Calculated properties

1. LaAlO3 with the perovskite structure, (001) film at 0% biaxial strain, space group P-1, pseudocubic axes a ≤ b, single domain at 0 K and fixed strain: DFT (LDA) (remark: not checked against measurements; its symmetry isn't settled) isotropic average of the static dielectric tensor 25.5, out-of-plane ε(0) 25.5, static relative permittivity along the a axis 25.5, total (electronic + ionic) dielectric constant along b 25.5, static dielectric constant along c 25.5
2. magnesium-doped tetragonal Hf0.5Zr0.5O2 (space group P42/nmc) with Mg on 3.12% of its cation sites and compensating vacancies on 1.56% of its O sites, clamped to the polar phase's (111) plane at -1% biaxial strain, in its own lowest orientation, one quasi-random Zr16Hf15MgO63 cell: DFT-PBEsol (remark: the same calculation in r2SCAN+rVV10 missed its lab check; the tetragonal cell is distorted, and is tetragonal only on average) average low-frequency dielectric constant at constant strain 37.2, clamped out-of-plane static dielectric constant, with the fourfold axis tilted about 55° from the normal 38.5, lowest eigenvalue of the clamped static dielectric tensor 21.8, intermediate principal clamped static permittivity ε^S 42.8, maximum principal static dielectric constant, strain-clamped 46.9
3. polar orthorhombic (Pca21) Hf0.5Zr0.5O2, (011) film at +2% biaxial strain, one quasi-random Hf16Zr16O64 cell: r2SCAN+rVV10 (remark: not checked against measurements) average low-frequency dielectric constant at constant strain 25.2, low-frequency dielectric constant along the growth direction at constant strain 25.9, average high-frequency dielectric constant ε∞ 4.88, εaa(0) at fixed strain, a being the long axis 21.5, ε22(0), electronic plus ionic, at fixed strain 26.9, clamped static relative permittivity along the polar axis c 27.1
4. polar orthorhombic (Pca21) HfO2 with Ce on 3.12% of the cation sites, stress-free, one quasi-random Hf31CeO64 cell: DFT (LDA) average low-frequency dielectric constant at constant strain 21.7, εaa(0) at fixed strain, a being the long axis 19.5, ε22(0), electronic plus ionic, at fixed strain 24.0, clamped static relative permittivity along the polar axis c 21.7
5. rutile cell of 16 TiO2 formula units with 2 Ti replaced with Al and 1 O atom removed, lowest arrangement found, (100) film clamped to the lattice of RuO2, space group P1, the ideal rutile cell's axes, single domain at 0 K and fixed strain: DFT-PBEsol (remark: the same calculation in r2SCAN+rVV10 missed its lab check; the rutile cell can't hold a distortion that may lower it; the cell is polar, so this may be a frozen ferroelectric's response; undoped rutile TiO2 comes out much too soft) isotropic average of the static dielectric tensor 82.8, out-of-plane ε(0) 73.9, static relative permittivity along the a axis 73.6, total (electronic + ionic) dielectric constant along b 71.4, static dielectric constant along c 103
6. tetragonal (P42/nmc) ZrO2 co-doped with 6.25 at.% Sc and 6.25 at.% Ta (cation basis), stress-free, one quasi-random Zr28Sc2Ta2O64 cell: DFT-r2SCAN (remark: the same calculation in r2SCAN+rVV10 missed its lab check) average low-frequency dielectric constant at constant strain 60.5, lowest eigenvalue of the clamped static dielectric tensor 18.5, intermediate principal clamped static permittivity ε^S 77.3, maximum principal static dielectric constant, strain-clamped 85.8
7. rutile cell of 8 TiO2 formula units with 2 Ti replaced with Al and 1 O atom removed, lowest arrangement found, (110) film at +2% biaxial strain, space group Cm, the ideal rutile cell's axes a ≤ b, single domain at 0 K and fixed strain: DFT (LDA) (remark: the same calculation in r2SCAN+rVV10 missed its lab check; the cell is polar, so this may be a frozen ferroelectric's response; undoped rutile TiO2 comes out much too soft) isotropic average of the static dielectric tensor 60.3, out-of-plane ε(0) 52.4, static relative permittivity along the a axis 48.5, total (electronic + ionic) dielectric constant along b 48.5, static dielectric constant along c 83.8
8. tetragonal (P42/nmc) HfO2 co-doped with 6.25 at.% Gd and 6.25 at.% Nb (cation basis), stress-free, one quasi-random Hf28Gd2Nb2O64 cell: r2SCAN+rVV10 (remark: this method missed its lab check; the tetragonal cell is distorted, and is tetragonal only on average; linear only in small fields) average low-frequency dielectric constant at constant strain 40.4, lowest eigenvalue of the clamped static dielectric tensor 20.5, intermediate principal clamped static permittivity ε^S 49.9, maximum principal static dielectric constant, strain-clamped 50.9
9. P42/nmc-phase Hf0.5Zr0.5O2 with 6.25% Gd and 6.25% Sc cation substitution, compensated by vacancies on 3.12% of the O sites, stress-free, one quasi-random Hf14Zr14Gd2Sc2O62 cell: r2SCAN+rVV10 (remark: this method missed its lab check; the tetragonal cell is distorted, and is tetragonal only on average) average low-frequency dielectric constant at constant strain 34.3, lowest eigenvalue of the clamped static dielectric tensor 21.5, intermediate principal clamped static permittivity ε^S 36.6, maximum principal static dielectric constant, strain-clamped 44.7
10. rutile cell of 16 TiO2 formula units with 2 Ti replaced with Al and 1 O atom removed, lowest arrangement found, (001) film at -1% biaxial strain, space group Fmm2, the ideal rutile cell's axes a ≤ b, single domain at 0 K and fixed strain: r2SCAN+rVV10 with PBEsol's Born charges and ε∞ (remark: this method missed its lab check; the rutile cell can't hold a distortion that may lower it; a very soft mode makes the permittivity uncertain normal to the film; functionals disagree on whether it's polar; the cell is polar, so this may be a frozen ferroelectric's response; undoped rutile TiO2 comes out much too soft) isotropic average of the static dielectric tensor 196, out-of-plane ε(0) 433, static relative permittivity along the a axis 77.2, total (electronic + ionic) dielectric constant along b 77.2, static dielectric constant along c 433
11. polar orthorhombic (Pca21) Hf0.5Zr0.5O2 with Y on 6.25% of the cation sites and compensating vacancies on 1.56% of the O sites, (001) film at -3% biaxial strain, one quasi-random Hf15Zr15Y2O63 cell: r2SCAN+rVV10 (remark: not checked against measurements) average low-frequency dielectric constant at constant strain 21.3, low-frequency dielectric constant along the growth direction at constant strain 24.5, average high-frequency dielectric constant ε∞ 4.84, εaa(0) at fixed strain, a being the long axis 18.1, ε22(0), electronic plus ionic, at fixed strain 21.2, clamped static relative permittivity along the polar axis c 24.5
12. samarium-doped HfO2 in the polar Pca2_1 phase, Sm on 6.25% of cation sites with compensating V_O on 1.56% of O sites, stress-free, one quasi-random Hf30Sm2O63 cell: DFT-HSE06 average low-frequency dielectric constant at constant strain 21.3, εaa(0) at fixed strain, a being the long axis 18.8, ε22(0), electronic plus ionic, at fixed strain 22.5, clamped static relative permittivity along the polar axis c 22.7
13. Zr-doped o-HfO2 (Pca2₁) at 25% of the cation sites, with the dopants layered in successive adjacent cation planes perpendicular to b, stress-free, Hf24Zr8O64 cell: DFT-HSE06 average low-frequency dielectric constant at constant strain 21.7, εaa(0) at fixed strain, a being the long axis 19.0, ε22(0), electronic plus ionic, at fixed strain 23.5, clamped static relative permittivity along the polar axis c 22.5
14. strontium-doped ZrO2 in the polar Pca2_1 phase, Sr on 3.12% of cation sites with compensating V_O on 1.56% of O sites, (111) film at +3% biaxial strain, one quasi-random Zr31SrO63 cell: DFT-PBEsol (remark: not checked against measurements) average low-frequency dielectric constant at constant strain 35.4, low-frequency dielectric constant along the growth direction at constant strain 38.3, average high-frequency dielectric constant ε∞ 5.42, εaa(0) at fixed strain, a being the long axis 25.6, ε22(0), electronic plus ionic, at fixed strain 35.6, clamped static relative permittivity along the polar axis c 44.9
15. P21/c Hf0.5Zr0.5O2 co-doped with 12.5% Y and 6.25% Ce on the cation sublattice, charge-compensated by vacancies on 3.12% of O sites, stress-free, one quasi-random Hf13Zr13Y4Ce2O62 cell: DFT-HSE06 (remark: the monoclinic phase is strongly distorted) average low-frequency dielectric constant at constant strain 18.6, lowest eigenvalue of the clamped static dielectric tensor 17.0, intermediate principal clamped static permittivity ε^S 18.4, maximum principal static dielectric constant, strain-clamped 20.4
16. rutile cell of 8 TiO2 formula units with 2 Ti replaced with In and 1 O atom removed, lowest arrangement found, stress-free, space group Imm2, the ideal rutile cell's axes a ≤ b, single domain at 0 K and fixed strain: DFT-PBEsol (remark: the same calculation in r2SCAN+rVV10 missed its lab check; undoped rutile TiO2 comes out much too soft) isotropic average of the static dielectric tensor 35.6, static relative permittivity along the a axis 36.7, total (electronic + ionic) dielectric constant along b 36.7, static dielectric constant along c 33.5
17. Pca2_1 Hf0.5Zr0.5O2:Si with 6.25% Si on the cation sublattice and 3.12% uncompensated O vacancies on the O sublattice, stress-free, one quasi-random Hf15Zr15Si2O62 cell: DFT-r2SCAN (remark: not checked against measurements; the polar phase is strongly distorted) average low-frequency dielectric constant at constant strain 27.2, average high-frequency dielectric constant ε∞ 5.06, εaa(0) at fixed strain, a being the long axis 19.6, ε22(0), electronic plus ionic, at fixed strain 29.3, clamped static relative permittivity along the polar axis c 32.9
18. polar orthorhombic (Pca21) ZrO2 with Al on 6.25% of the cation sites, Ga on 6.25% of the cation sites and compensating vacancies on 3.12% of the O sites, stress-free, one quasi-random Zr28Al2Ga2O62 cell: DFT-HSE06 (remark: the polar phase is strongly distorted) average low-frequency dielectric constant at constant strain 26.8, εaa(0) at fixed strain, a being the long axis 20.3, ε22(0), electronic plus ionic, at fixed strain 28.2, clamped static relative permittivity along the polar axis c 31.9
19. polar orthorhombic (Pca21) Hf0.75Zr0.25O2, stress-free, one quasi-random Hf24Zr8O64 cell: r2SCAN+rVV10 average low-frequency dielectric constant at constant strain 21.9, εaa(0) at fixed strain, a being the long axis 19.4, ε22(0), electronic plus ionic, at fixed strain 23.8, clamped static relative permittivity along the polar axis c 22.5
20. Lu-doped monoclinic Hf0.5Zr0.5O2 (P21/c) with Lu on 6.25% of cation sites and charge-compensating vacancies on 1.56% of O sites, stress-free, one quasi-random Hf15Zr15Lu2O63 cell: DFT-HSE06 average low-frequency dielectric constant at constant strain 17.9, lowest eigenvalue of the clamped static dielectric tensor 15.3, intermediate principal clamped static permittivity ε^S 18.6, maximum principal static dielectric constant, strain-clamped 19.8
21. monoclinic Hf0.5Zr0.5O2, space group P21/c, with Te substituted on 6.25% of the cation sublattice, stress-free, one quasi-random Hf15Zr15Te2O64 cell: r2SCAN+rVV10 average low-frequency dielectric constant at constant strain 19.5, lowest eigenvalue of the clamped static dielectric tensor 16.5, intermediate principal clamped static permittivity ε^S 20.8, maximum principal static dielectric constant, strain-clamped 21.3
22. rutile TiO2 with 4 Ge for Ti in 8 formula units, one quasi-random cell, stress-free, space group Cm, the ideal rutile cell's axes a ≤ b, single domain at 0 K and fixed strain: r2SCAN+rVV10 with PBEsol's Born charges and ε∞ (remark: this method missed its lab check; the cell is polar, so this may be a frozen ferroelectric's response; undoped rutile TiO2 comes out much too soft) isotropic average of the static dielectric tensor 56.5, static relative permittivity along the a axis 66.6, total (electronic + ionic) dielectric constant along b 66.6, static dielectric constant along c 36.2
23. FE-phase ZrO2 (Pca21) with [La] = 6.25% of cation sites, compensating [V_O] = 1.56% of O sites and the dopants filling consecutive cation c-planes one by one, stress-free, Zr30La2O63 cell: DFT-PBEsol average low-frequency dielectric constant at constant strain 27.9, εaa(0) at fixed strain, a being the long axis 24.5, ε22(0), electronic plus ionic, at fixed strain 29.2, clamped static relative permittivity along the polar axis c 30.0
24. aluminum- and yttrium-doped Pca2_1 ZrO2 with the two dopants on 6.25% and 6.25% of the cation sites respectively and 3.12% of the O sites vacant for charge compensation, stress-free, one quasi-random Zr28Al2Y2O62 cell: DFT-HSE06 (remark: a more distorted form of the stress-free polar phase is lower) average low-frequency dielectric constant at constant strain 25.2, εaa(0) at fixed strain, a being the long axis 19.8, ε22(0), electronic plus ionic, at fixed strain 27.3, clamped static relative permittivity along the polar axis c 28.6
25. Nd-doped monoclinic ZrO2 (P21/c) with Nd on 6.25% of cation sites and charge-compensating vacancies on 1.56% of O sites, clamped to the polar phase's (111) plane at 0% biaxial strain, in its own lowest orientation, one quasi-random Zr30Nd2O63 cell: DFT-r2SCAN (remark: not checked against measurements) average low-frequency dielectric constant at constant strain 22.6, clamped out-of-plane static dielectric constant, long axis tilted ~55° and 2-fold axis ~55° from the film normal, the normal lying within the obtuse angle 24.3, average high-frequency dielectric constant ε∞ 5.01, lowest eigenvalue of the clamped static dielectric tensor 20.4, intermediate principal clamped static permittivity ε^S 22.2, maximum principal static dielectric constant, strain-clamped 25.1
26. monoclinic (P21/c) Hf0.5Zr0.5O2 with S on 3.12% of the anion sites, stress-free, one quasi-random Hf16Zr16O62S2 cell: DFT-PBEsol average low-frequency dielectric constant at constant strain 20.7, lowest eigenvalue of the clamped static dielectric tensor 16.9, intermediate principal clamped static permittivity ε^S 21.6, maximum principal static dielectric constant, strain-clamped 23.7
27. nickel-doped tetragonal Hf0.5Zr0.5O2 (space group P42/nmc) with Ni on 9.38% of its cation sites and compensating vacancies on 4.69% of its O sites, stress-free, one quasi-random Zr15Hf14Ni3O61 cell: DFT-HSE06 (remark: the same calculation in r2SCAN+rVV10 missed its lab check; the tetragonal cell is distorted, and is tetragonal only on average) average low-frequency dielectric constant at constant strain 26.0, lowest eigenvalue of the clamped static dielectric tensor 19.8, intermediate principal clamped static permittivity ε^S 28.1, maximum principal static dielectric constant, strain-clamped 30.2
28. chromium-doped tetragonal ZrO2 (space group P42/nmc) with Cr on 12.5% of its cation sites and compensating vacancies on 3.12% of its O sites, stress-free, one quasi-random Zr28Cr4O62 cell: DFT (LDA) (remark: the same calculation in r2SCAN+rVV10 missed its lab check; the tetragonal cell is distorted, and is tetragonal only on average; the gap is narrow, which makes responses unsure) average low-frequency dielectric constant at constant strain 28.4, lowest eigenvalue of the clamped static dielectric tensor 22.8, intermediate principal clamped static permittivity ε^S 27.2, maximum principal static dielectric constant, strain-clamped 35.2
29. SrTiO3/CaHfO3 superlattice (perovskite structure, (111) orientation), 2 and 2 cation planes in turn, stress-free, space group R3, pseudocubic axes a ≤ b ≤ c, single domain at 0 K and fixed strain: DFT-PBEsol (remark: the same calculation in r2SCAN+rVV10 missed its lab check; the cell is polar, so this may be a frozen ferroelectric's response; omits the quantum motion that keeps real SrTiO3 non-polar) isotropic average of the static dielectric tensor 38.6, ε⊥(ω = 0) normal to the layers 36.8, static relative permittivity along the a axis 38.5, total (electronic + ionic) dielectric constant along b 38.5, static dielectric constant along c 38.7
30. TiO2 in the rutile structure with Ti partially replaced by Al and Ta (1 and 1, respectively, in 8 formula units), lowest arrangement found, stress-free, space group Cm, the ideal rutile cell's axes a ≤ b, single domain at 0 K and fixed strain: DFT-PBEsol (remark: the same calculation in r2SCAN+rVV10 missed its lab check; the cell is polar, so this may be a frozen ferroelectric's response; undoped rutile TiO2 comes out much too soft) isotropic average of the static dielectric tensor 120, static relative permittivity along the a axis 125, total (electronic + ionic) dielectric constant along b 125, static dielectric constant along c 108
31. superlattice of alternating rutile TiO2 and SiO2 layers in the (100) orientation, 1 and 3 cation planes in turn, stress-free, space group P2/m, the ideal rutile cell's axes, single domain at 0 K and fixed strain: DFT-PBEsol (remark: the same calculation in r2SCAN+rVV10 missed its lab check; undoped rutile TiO2 comes out much too soft) isotropic average of the static dielectric tensor 64.9, ε⊥(ω = 0) normal to the layers 16.4, static relative permittivity along the a axis 16.4, total (electronic + ionic) dielectric constant along b 17.9, static dielectric constant along c 160
32. tetragonal (P42/nmc) ZrO2 co-doped with 12.5 at.% Y and 12.5 at.% Nb (cation basis), stress-free, one quasi-random Zr24Y4Nb4O64 cell: DFT-HSE06 (remark: the same calculation in r2SCAN+rVV10 missed its lab check) average low-frequency dielectric constant at constant strain 36.2, lowest eigenvalue of the clamped static dielectric tensor 22.8, intermediate principal clamped static permittivity ε^S 42.3, maximum principal static dielectric constant, strain-clamped 43.5